Q: What does DFT (PBE) give for Heusler MnRh2Ge [Fm-3m]?
A: The formation energy is -0.43 eV/atom.